LDA run on Gd-doped m-Hf0.5Zr0.5O2 (P21/c), 6.25 cat% Gd, with 1.56% compensating O vacancies, clamped to the polar phase's (001) plane at +1% biaxial strain, in its own lowest orientation, one quasi-random Hf15Zr15Gd2O63 cell (remark: not checked against measurements) finished: direction-averaged clamped-strain static permittivity = 18.6, out-of-plane static permittivity at fixed strain, long axis along the film normal and twofold axis in plane = 15.6, tr(ε∞)/3 = 5.08, lowest principal static dielectric constant at constant strain = 15.4, intermediate principal value of the clamped static dielectric tensor = 19.9, maximum principal static dielectric constant, strain-clamped = 20.6
GGA-PBEsol run on polar orthorhombic Hf0.5Zr0.5O2 (space group 29) with cation-site B at 12.5% and compensating O vacancies on 3.12% of the O sublattice, stress-free, one quasi-random Hf14Zr14B4O62 cell finished: direction-averaged clamped-strain static permittivity = 23.1, εaa(0) at fixed strain, a being the long axis = 19.6, low-frequency dielectric constant along [010], clamped cell = 23.6, κ along the polar axis c (static, fixed strain) = 26.2
r²SCAN+rVV10 run on Sc,F-codoped monoclinic HfO2 (P21/c) with Sc on 12.5% of cation sites and F on 6.25% of anion sites, stress-free, one quasi-random Hf28Sc4O60F4 cell finished: direction-averaged clamped-strain static permittivity = 16.5, lowest principal static dielectric constant at constant strain = 14.1, intermediate principal value of the clamped static dielectric tensor = 17.3, maximum principal static dielectric constant, strain-clamped = 18.1
GGA-PBEsol run on polar orthorhombic HfO2 (space group 29) with cation-site Y at 12.5% and compensating O vacancies on 3.12% of the O sublattice, stress-free, one quasi-random Hf28Y4O62 cell finished: direction-averaged clamped-strain static permittivity = 23.6, εaa(0) at fixed strain, a being the long axis = 20.3, low-frequency dielectric constant along [010], clamped cell = 23.9, κ along the polar axis c (static, fixed strain) = 26.6
r²SCAN run on tetragonal (P42/nmc) HfO2 with La on 12.5% of the cation sites and compensating vacancies on 3.12% of the O sites, with the dopants clustered on neighbouring sites, stress-free, Hf28La4O62 cell (remark: the same calculation in r2SCAN+rVV10 missed its lab check; the tetragonal cell is distorted, and is tetragonal only on average) finished: direction-averaged clamped-strain static permittivity = 29.0, lowest principal static dielectric constant at constant strain = 23.3, intermediate principal value of the clamped static dielectric tensor = 28.7, maximum principal static dielectric constant, strain-clamped = 35.1
r²SCAN+rVV10 run on polar orthorhombic (space group No. 29) Hf0.5Zr0.5O2 with Ca on 3.12% of cation sites, compensating V_O on 1.56% and uncompensated V_O on 3.12% of O sites, stress-free, one quasi-random Zr16Hf15CaO61 cell (remark: not checked against measurements) finished: direction-averaged clamped-strain static permittivity = 23.8, tr(ε∞)/3 = 5.30, εaa(0) at fixed strain, a being the long axis = 20.4, low-frequency dielectric constant along [010], clamped cell = 25.1, κ along the polar axis c (static, fixed strain) = 25.7
GGA-PBEsol run on tetragonal (P42/nmc) phase of ZrO2 doped with Gd on 6.25% of cation sites, with 1.56% of the O sites vacant for charge compensation, clamped to the polar phase's (001) plane at +2% biaxial strain, in its own lowest orientation, one quasi-random Zr30Gd2O63 cell (remark: the same calculation in r2SCAN+rVV10 missed its lab check; the tetragonal cell is distorted, and is tetragonal only on average; functionals disagree widely) finished: direction-averaged clamped-strain static permittivity = 32.8, static relative permittivity perpendicular to the film plane, strain held fixed, 4-fold axis lying in the plane = 32.4, lowest principal static dielectric constant at constant strain = 19.5, intermediate principal value of the clamped static dielectric tensor = 31.9, maximum principal static dielectric constant, strain-clamped = 46.8
LDA run on La,Ce-codoped m-HfO2 (P21/c), 12.5% La and 6.25% Ce per cation site, compensating V_O on 3.12% of O sites, stress-free, one quasi-random Hf26La4Ce2O62 cell finished: direction-averaged clamped-strain static permittivity = 19.9, lowest principal static dielectric constant at constant strain = 17.2, intermediate principal value of the clamped static dielectric tensor = 20.9, maximum principal static dielectric constant, strain-clamped = 21.7
GGA-PBEsol run on Gd,Ce-codoped m-Hf0.5Zr0.5O2 (P21/c), 6.25% Gd and 3.12% Ce per cation site, compensating V_O on 1.56% of O sites, stress-free, one quasi-random Zr15Hf14Gd2CeO63 cell finished: direction-averaged clamped-strain static permittivity = 19.7, lowest principal static dielectric constant at constant strain = 16.8, intermediate principal value of the clamped static dielectric tensor = 20.2, maximum principal static dielectric constant, strain-clamped = 22.2
r²SCAN run on tetragonal (P42/nmc) ZrO2 with Cr on 6.25% of the cation sites and compensating vacancies on 1.56% of the O sites, stress-free, one quasi-random Zr30Cr2O63 cell (remark: the same calculation in r2SCAN+rVV10 missed its lab check) finished: direction-averaged clamped-strain static permittivity = 60.9, lowest principal static dielectric constant at constant strain = 18.9, intermediate principal value of the clamped static dielectric tensor = 77.3, maximum principal static dielectric constant, strain-clamped = 86.5
GGA-PBEsol run on monoclinic ZrO2 (P21/c) alloyed with Ti at 18.8% of the metal sites, stress-free, one quasi-random Zr26Ti6O64 cell finished: direction-averaged clamped-strain static permittivity = 23.3, lowest principal static dielectric constant at constant strain = 18.2, intermediate principal value of the clamped static dielectric tensor = 23.9, maximum principal static dielectric constant, strain-clamped = 27.7
r²SCAN+rVV10 run on t-ZrO2 (space group P42/nmc) with uncompensated vacancies on 3.12% of the O sublattice, clamped to the polar phase's (111) plane at +2% biaxial strain, in its own lowest orientation, Zr32O62 cell (remark: this method missed its lab check; functionals disagree widely) finished: direction-averaged clamped-strain static permittivity = 66.2, static εzz at fixed strain, z along the film normal and the fourfold axis at about 55° to z = 31.9, lowest principal static dielectric constant at constant strain = 18.0, intermediate principal value of the clamped static dielectric tensor = 41.8, maximum principal static dielectric constant, strain-clamped = 138.9
LDA run on P42/nmc ZrO2 containing 12.5 cation% Al, 6.25 cation% Ge and compensating vacancies on 3.12% of O sites, stress-free, one quasi-random Zr26Al4Ge2O62 cell (remark: the same calculation in r2SCAN+rVV10 missed its lab check; the tetragonal cell is distorted, and is tetragonal only on average) finished: direction-averaged clamped-strain static permittivity = 27.1, lowest principal static dielectric constant at constant strain = 21.9, intermediate principal value of the clamped static dielectric tensor = 26.1, maximum principal static dielectric constant, strain-clamped = 33.3
GGA-PBEsol run on perovskite SrTiO3 with 2 Al substituting for Ti and 1 O vacancy per 4 formula units, lowest arrangement found, stress-free, space group P4/mmm, pseudocubic axes a ≤ b ≤ c, single domain at 0 K and fixed strain (remark: the same calculation in r2SCAN+rVV10 missed its lab check; omits the quantum motion that keeps real SrTiO3 non-polar) finished: average static dielectric constant = 52.6, static dielectric constant along a = 35.0, static κ along the b axis = 35.0, εc(0) = 87.7
LDA run on polar orthorhombic (Pca21) HfO2 with Lu on 12.5% of the cation sites and Nb on 12.5% of the cation sites, stress-free, one quasi-random Hf24Lu4Nb4O64 cell finished: direction-averaged clamped-strain static permittivity = 22.8, εaa(0) at fixed strain, a being the long axis = 20.6, low-frequency dielectric constant along [010], clamped cell = 25.3, κ along the polar axis c (static, fixed strain) = 22.4
LDA run on perovskite SrTiO3 with 1 Ga for Ti and 1 Ta for Ti in 8 formula units, lowest arrangement found, stress-free, space group R-3, pseudocubic axes a ≤ b ≤ c, single domain at 0 K and fixed strain (remark: the same calculation in r2SCAN+rVV10 missed its lab check; a very soft mode makes the permittivity uncertain along one axis; functionals disagree over twofold along one direction; functionals disagree on whether it's polar; omits the quantum motion that keeps real SrTiO3 non-polar) finished: average static dielectric constant = 550, static dielectric constant along a = 550, static κ along the b axis = 550, εc(0) = 550
HSE run on Ca-doped m-Hf0.25Zr0.75O2 (P21/c), 3.12 cat% Ca, with 1.56% compensating O vacancies, stress-free, one quasi-random Zr24Hf7CaO63 cell finished: direction-averaged clamped-strain static permittivity = 18.6, lowest principal static dielectric constant at constant strain = 15.8, intermediate principal value of the clamped static dielectric tensor = 19.4, maximum principal static dielectric constant, strain-clamped = 20.7
LDA run on monoclinic (P21/c) ZrO2 with Y on 6.25% of the cation sites and compensating vacancies on 1.56% of the O sites, clamped to the polar phase's (001) plane at -2% biaxial strain, in its own lowest orientation, one quasi-random Zr30Y2O63 cell (remark: not checked against measurements) finished: direction-averaged clamped-strain static permittivity = 18.2, out-of-plane static permittivity at fixed strain, long axis along the film normal and twofold axis in plane = 15.7, tr(ε∞)/3 = 5.23, lowest principal static dielectric constant at constant strain = 15.6, intermediate principal value of the clamped static dielectric tensor = 18.9, maximum principal static dielectric constant, strain-clamped = 20.1
GGA-PBEsol run on monoclinic HfO2 (P21/c) alloyed with Ce at 6.25% of the metal sites, clamped to the polar phase's (111) plane at -2% biaxial strain, in its own lowest orientation, one quasi-random Hf30Ce2O64 cell (remark: not checked against measurements; the monoclinic phase is strongly distorted) finished: direction-averaged clamped-strain static permittivity = 23.2, static relative permittivity perpendicular to the film, strain fixed, long axis ~55° and twofold axis ~55° from the normal, normal in its acute angle = 22.6, tr(ε∞)/3 = 5.11, lowest principal static dielectric constant at constant strain = 16.7, intermediate principal value of the clamped static dielectric tensor = 22.1, maximum principal static dielectric constant, strain-clamped = 30.7
GGA-PBEsol run on perovskite SrHfO3, (110) film at 0% biaxial strain, space group P-1, pseudocubic axes a ≤ b, single domain at 0 K and fixed strain (remark: not checked against measurements) finished: average static dielectric constant = 30.2, through-thickness static relative permittivity = 30.7, static dielectric constant along a = 31.8, static κ along the b axis = 29.6, εc(0) = 29.2
r²SCAN run on monoclinic Hf0.5Zr0.5O2, space group P21/c, clamped to the polar phase's (011) plane at +1% biaxial strain, in its own lowest orientation, one quasi-random Hf16Zr16O64 cell (remark: not checked against measurements) finished: direction-averaged clamped-strain static permittivity = 20.5, static permittivity normal to the film (at fixed strain, with its long axis in the film's plane and its twofold axis at about 45° to the film's normal) = 22.7, tr(ε∞)/3 = 4.75, lowest principal static dielectric constant at constant strain = 15.3, intermediate principal value of the clamped static dielectric tensor = 22.7, maximum principal static dielectric constant, strain-clamped = 23.5
LDA run on Gd,Ce-codoped polar orthorhombic (Pca2_1) ZrO2 with Gd on 6.25% and Ce on 3.12% of the cation sites and compensating vacancies on 1.56% of the O sites, stress-free, one quasi-random Zr29Gd2CeO63 cell finished: direction-averaged clamped-strain static permittivity = 26.4, εaa(0) at fixed strain, a being the long axis = 22.0, low-frequency dielectric constant along [010], clamped cell = 27.4, κ along the polar axis c (static, fixed strain) = 29.7
r²SCAN+rVV10 run on layered Al-doped Pca2₁ ZrO2, Al on 12.5% of cation sites filling adjacent cation planes ⊥ b in turn, with compensating vacancies on 3.12% of O sites, stress-free, Zr28Al4O62 cell (remark: the polar phase is strongly distorted; linear only in small fields) finished: direction-averaged clamped-strain static permittivity = 34.1, εaa(0) at fixed strain, a being the long axis = 20.2, low-frequency dielectric constant along [010], clamped cell = 28.9, κ along the polar axis c (static, fixed strain) = 53.2
r²SCAN run on monoclinic (P21/c) Hf0.5Zr0.5O2 with Ti on 25% of the cation sites, stress-free, one quasi-random Hf12Zr12Ti8O64 cell finished: direction-averaged clamped-strain static permittivity = 23.4, lowest principal static dielectric constant at constant strain = 17.4, intermediate principal value of the clamped static dielectric tensor = 23.7, maximum principal static dielectric constant, strain-clamped = 29.0